First-principles data

MoFeAs₂ (#31), biaxially strained by -4.5% in the (100) plane by DFT (r2SCAN) => DOS within ~0.2 eV of E_F 0.481 states/eV per atom, electron spin polarization in an energy window around E_F -41.99 %, max. atomic spin moment m_s 2.346 μ_B
ordered Hf₀.₅Ti₀.₅N (#123) by rev-vdW-DF2 => DOS within ~0.2 eV of E_F 0.400 states/eV per atom, mean Fermi velocity ⟨v_F⟩ 7.494 10⁵ m/s
KHgCl3 (Pm-3m), at 2 GPa by DFT (LDA) => DOS within ~0.2 eV of E_F 0.082 states/eV per atom
TaSrP₂Br (#46), using the SrTaP₂Cl cell parameters by DFT-PBE => DOS within ~0.2 eV of E_F 0.199 states/eV per atom
CuIr₂ (#140) by DFT-PBE => DOS within ~0.2 eV of E_F 1.472 states/eV per atom
IrNb (#123) by DFT-PBEsol => DOS within ~0.2 eV of E_F 0.807 states/eV per atom, mean Fermi velocity ⟨v_F⟩ 6.231 10⁵ m/s, Drude plasma energy ħω_p averaged over directions 7.934 eV, unscreened plasma energy in the basal plane 7.981 eV, ω_p ∥ c 7.840 eV, directionally averaged resistivity–mean free path product 5.730 10⁻¹⁶ Ω m²
NbWC₂ (#25) by PW91 => DOS within ~0.2 eV of E_F 0.610 states/eV per atom, mean Fermi velocity ⟨v_F⟩ 3.680 10⁵ m/s
NiRu₂HfSi₄ (#6), ε_[001] = -0.5%, uniaxial by DFT (r2SCAN) => DOS within ~0.2 eV of E_F 0.297 states/eV per atom, strain energy per atom 0.156 meV/atom, σ_uniaxial (tensile > 0) -0.691 GPa
L10 ZnNi (#123), biaxially strained by -2.4% in the (001) plane by DFT-PBEsol => DOS within ~0.2 eV of E_F 0.351 states/eV per atom, mean Fermi velocity ⟨v_F⟩ 6.843 10⁵ m/s
Fe₂S₃ (#167), biaxially strained by +1.6% in the (0001) plane by DFT (LDA) (remark: doubtful) => DOS within ~0.2 eV of E_F 0.382 states/eV per atom
ordered NiGe₀.₅Si₀.₅ (#26), [010], [001] shear strain component = +6.75% by DFT-PBEsol => DOS within ~0.2 eV of E_F 0.312 states/eV per atom
NiPtFe₂ (#25), biaxially strained by -1.5% in the (010) plane, cell otherwise fixed by DFT-PBEsol => DOS within ~0.2 eV of E_F 0.868 states/eV per atom, mean Fermi velocity ⟨v_F⟩ 3.037 10⁵ m/s, electron spin polarization in an energy window around E_F -39.79 %, max. atomic spin moment m_s 2.606 μ_B, strain energy per atom 9.912 meV/atom, average of the two in-plane principal stresses (tension taken as positive) -8.635 GPa
MnP-type PtSi, [001], [100] shear strain component = +4.5% by DFT-PBEsol => DOS within ~0.2 eV of E_F 0.238 states/eV per atom
4H hexagonal Ag by DFT-PBEsol => DOS within ~0.2 eV of E_F 0.272 states/eV per atom, mean Fermi velocity ⟨v_F⟩ 13.61 10⁵ m/s
SnCoNi₂ (#225) by PW91 => DOS within ~0.2 eV of E_F 1.434 states/eV per atom, mean Fermi velocity ⟨v_F⟩ 2.005 10⁵ m/s, electron spin polarization in an energy window around E_F -62.00 %, max. atomic spin moment m_s 1.326 μ_B
Pt₂Si (#194) by LAK => DOS within ~0.2 eV of E_F 0.355 states/eV per atom